DFT results

r²SCAN predicts that CoFe$_{10}$VY (Imm2, no. 44) has a mean atomic volume of 13.2 Å3/atom.
r2SCAN+U predicts that KNiC$_2$O$_6$ (R$\bar{3}$, no. 148) has a shear elastic modulus of 25.9 GPa, an elastic modulus (E) of 66.6 GPa, a Poisson ratio of 0.29, a crystal density of 2.97 g/cc, a bulk modulus B of 49.5 GPa and a universal elastic anisotropy index of 2.1.
r2SCAN+U predicts that Ac2MnIrO8 (P-1) has an energy above the ground-state hull of 67 meV atom⁻¹, a crystal density of 7.81 g/cc and a spin-orbit-corrected formation energy per atom of -2.350 eV/atom.
r2SCAN+rVV10 gives H$_4$OF$_2$ (P2$_1$/c, no. 14) a first-order pressure coefficient of the electronic gap of 124 meV/GPa, a calculated dE_g/d ln V of -2.08 eV, a calculated volume deformation potential of the minimum direct band gap of -1.76 eV and a bulk modulus B of 16.8 GPa.
r2SCAN+rVV10 predicts that AgFr$_5$Sb$_2$ (R$\bar{3}$m, no. 166) has an average net Bader charge per Fr atom of 0.65 e, an average net Bader charge per Ag atom of -0.45 e and an average net Bader charge per Sb atom of -1.40 e.
r2SCAN+rVV10 shifted to the HSE06 gap gives Mo$_2$WSe$_2$S$_4$ (P3m1, no. 156) a long-wavelength index of refraction of 3.43, a high-frequency relative permittivity of 11.8, a RI at 589 nm of 4.38, an optical birefringence (λ → ∞) of 0.777, a 589 nm birefringence of 1.731 and an absorption threshold for vertical transitions at α = 1 μm⁻¹ of 1.93 eV.
r²SCAN predicts that the 119Sn Mössbauer spectrum of InGaSn6 (P4/mmm) has an average Mössbauer isomer shift (IS) referenced to CaSnO$_3$ or SnO$_2$ of 2.87 mm/s.
r²SCAN predicts that Ta2NbRh (P42/mmc) has a density of states at the Fermi energy of 0.44 per eV per atom.
r²SCAN gives SnCu$_4$Ti (F$\bar{4}$3m, no. 216) a R at λ = 450 nm of 61 %, a R at λ = 550 nm of 63 %, a R at λ = 633 nm of 70 % and a R at λ = 650 nm of 71 %.
r²SCAN gives Zr4Sn2CN (P-3m1) an absorption cross section per unit volume of a small sphere in water from 400 to 700 nm of 15 μm²/μm³ and an absorption cross section per unit volume of a small sphere in water from 700 to 1350 nm of 6.7 μm²/μm³.
r2SCAN+rVV10 gives AuIn5Te8 (C2) a C46 of -0.2 GPa.
r²SCAN predicts that ZnPtPd$_6$ (Fm$\bar{3}$m, no. 225) has a shear elastic modulus of 53.0 GPa, an elastic modulus (E) of 146 GPa, a Poisson ratio of 0.37, a crystal density of 12.7 g/cc, a bulk modulus B of 192 GPa and a universal elastic anisotropy index of 1.2.
r²SCAN predicts that Sn$_2$Ir$_3$Mg$_2$ (R$\bar{3}$m, no. 166) has a shear elastic modulus of 62.2 GPa, an elastic modulus (E) of 163 GPa, a Poisson ratio of 0.31, a crystal density of 11.6 g/cc, a bulk modulus B of 137 GPa and a universal elastic anisotropy index of 0.59.
r²SCAN predicts that CaAcReO6 (P312) has an energy spacing of the two uppermost valence bands of 0.17 eV.
r2SCAN shifted to the HSE06 gap gives V$_2$MgCu$_2$O$_8$ (C2/m, no. 12) an absorption threshold for vertical transitions at α = 1 μm⁻¹ of 3.97 eV, a calculated blueshift of the absorption onset from the bandgap of 0.31 eV, an absorption threshold for vertical transitions at α = 10 μm⁻¹ of 4.13 eV, a direct-transition absorption coefficient α(589 nm) of 0.00 per μm and an ideal PCE at 0.5 μm absorber thickness (direct transitions only) of 0.1 %.
r²SCAN gives SnAl$_2$Zr$_5$ (I4/mcm, no. 140) a saturation magnetic polarisation J$_s$ of 0.072 T and a spin polarization at the Fermi level of -1 %.
r²SCAN gives Zn$_2$OF$_2$ (Ibam, no. 72) a formation energy per atom of -2.12 eV/atom.
r²SCAN predicts that ZnAu$_2$Y$_3$ (P4/mmm, no. 123) has a DOS at E$_F$ with SOC of 0.59 per eV per atom.
r²SCAN gives AgMgCa$_2$ (Amm2, no. 38) an ε$_2$ at 0.5 eV excluding the intraband (Drude) term of 82, an ε$_2$ at 0.75 eV excluding the intraband (Drude) term of 41, an ε$_2$ at 1 eV excluding the intraband (Drude) term of 25, an ε$_2$ at 1.25 eV excluding the intraband (Drude) term of 14, an ε$_2$ at 1.5 eV excluding the intraband (Drude) term of 9.3 and an ε$_2$ at 2 eV excluding the intraband (Drude) term of 4.7.
r²SCAN predicts that Pt$_2$Pd$_5$Ni$_4$ (C2/m, no. 12) has a DOS at E$_F$ with SOC of 0.82 per eV per atom.
r²SCAN predicts that AgCu2MnS4 (I-42m) has an average net Bader charge per Ag atom of 0.49 e, an average net Bader charge per Cu atom of 0.65 e, an average net Bader charge per Mn atom of 1.22 e and an average net Bader charge per S atom of -0.75 e.
r²SCAN predicts that In$_4$IrEu (Cmcm, no. 63) has an electron occupation of the 5d subshell per europium atom of 1.8, a band center ε_5d − E$_F$ of occupied Eu states of -2.63 eV, an electron occupation of the 4f subshell per europium atom of 6.8, a band center ε_4f − E$_F$ of occupied Eu states of -0.34 eV, an electron occupation of the 5d subshell per iridium atom of 8.2 and a band center ε_5d − E$_F$ of occupied Ir states of -2.31 eV.
r²SCAN predicts that CrNb2Se4 (C2/m) has an incompressibility of 80 GPa.
r²SCAN gives Zn$_2$Pt$_2$ZrSr (P$\bar{3}$m1, no. 164) an electron occupation of the 4d subshell per zirconium atom of 3.2, a band center ε_4d − E$_F$ of occupied Zr states of -2.79 eV, an electron occupation of the 5d subshell per platinum atom of 9.2, a band center ε_5d − E$_F$ of occupied Pt states of -3.40 eV, an electron occupation of the 3d subshell per zinc atom of 10 and a band center ε_3d − E$_F$ of occupied Zn states of -7.39 eV.